Crystal & Symmetry & Theory & Result \\
\hline
orthorhombic Ti2TaV2B6 & Cmmm, no. 65 & DFT (r2SCAN) & worst-axis ρ0λ 26.7 ×10⁻¹⁶ Ω m² \\
tetragonal Zr5MoZn4 & P4/mmm, no. 123 & DFT (r2SCAN) & worst-axis ρ0λ 37.5 ×10⁻¹⁶ Ω m² \\
orthorhombic Y3Mg2Ir2PtZn & Amm2, no. 38 & DFT (r2SCAN) & worst-axis ρ0λ 25.3 ×10⁻¹⁶ Ω m² \\
tetragonal TaPd4Pt4 & I4/mmm, no. 139 & DFT (r2SCAN) & worst-axis ρ0λ 9.93 ×10⁻¹⁶ Ω m² \\
orthorhombic BaSrMg10 & Pmmm, no. 47 & DFT (r2SCAN) & worst-axis ρ0λ 19.9 ×10⁻¹⁶ Ω m² \\
orthorhombic Sn3SeS3 & Cmcm, no. 63 & r2SCAN+rVV10 & worst-axis ρ0λ 46.4 ×10⁻¹⁶ Ω m² \\
orthorhombic CrCo5Pt6 & Immm, no. 71 & DFT (r2SCAN) & worst-axis ρ0λ 14.4 ×10⁻¹⁶ Ω m²; spin polarization P of the electric current 44 % \\
hexagonal Sr2Ag9Zn6 & P6/mmm, no. 191 & DFT (r2SCAN) & worst-axis ρ0λ 22.7 ×10⁻¹⁶ Ω m² \\
Ti2AlO & P63/mmc & DFT (r2SCAN) & worst-axis ρ0λ 34.3 ×10⁻¹⁶ Ω m² \\
SrMgGa3 & Cmcm & DFT (r2SCAN) & worst-axis ρ0λ 36.7 ×10⁻¹⁶ Ω m² \\
tetragonal MgRh4Sn3 & I4/mmm, no. 139 & DFT (r2SCAN) & worst-axis ρ0λ 16.1 ×10⁻¹⁶ Ω m² \\
hexagonal Zr6FeTe2 & P-62m, no. 189 & DFT (r2SCAN) & worst-axis ρ0λ 75.7 ×10⁻¹⁶ Ω m² \\
orthorhombic Ba2PdSn3 & Fmmm, no. 69 & DFT (r2SCAN) & worst-axis ρ0λ 72.9 ×10⁻¹⁶ Ω m² \\
Pr5Co2B6 & R-3m & DFT (r2SCAN) & worst-axis ρ0λ 119 ×10⁻¹⁶ Ω m² \\
hexagonal VMnP & P-62m, no. 189 & DFT (r2SCAN) & worst-axis ρ0λ 27.5 ×10⁻¹⁶ Ω m²; spin polarization P of the electric current -2 % \\
orthorhombic Cr2VS4 & Pbam, no. 55 & DFT (r2SCAN) & worst-axis ρ0λ 109 ×10⁻¹⁶ Ω m² \\
tetragonal Ta2SiH & I4/mcm, no. 140 & DFT (r2SCAN) & worst-axis ρ0λ 16.9 ×10⁻¹⁶ Ω m² \\
monoclinic Sr2Pd6ZnSi & C2/m, no. 12 & DFT (r2SCAN) & worst-axis ρ0λ 31.0 ×10⁻¹⁶ Ω m² \\
tetragonal Ba4Sr & I4/m, no. 87 & DFT (r2SCAN) & worst-axis ρ0λ 58.6 ×10⁻¹⁶ Ω m²; spin polarization P of the electric current 35 % \\
hexagonal Hf2PdAl3 & P6_3/mmc, no. 194 & DFT (r2SCAN) & worst-axis ρ0λ 21.6 ×10⁻¹⁶ Ω m²; spin polarization P of the electric current -24 % \\
trigonal Zr4CP2N & P-3m1, no. 164 & DFT (r2SCAN) & worst-axis ρ0λ 37.7 ×10⁻¹⁶ Ω m² \\
hexagonal V5P3 & P6_3/mcm, no. 193 & DFT (r2SCAN) & worst-axis ρ0λ 18.4 ×10⁻¹⁶ Ω m²; spin polarization P of the electric current -4 % \\
FeCo7Rh2 & P-1 & DFT (r2SCAN) & worst-axis ρ0λ 10.8 ×10⁻¹⁶ Ω m²; spin polarization P of the electric current 57 % \\
orthorhombic Y2RhSi & Amm2, no. 38 & DFT (r2SCAN) & worst-axis ρ0λ 39.9 ×10⁻¹⁶ Ω m² \\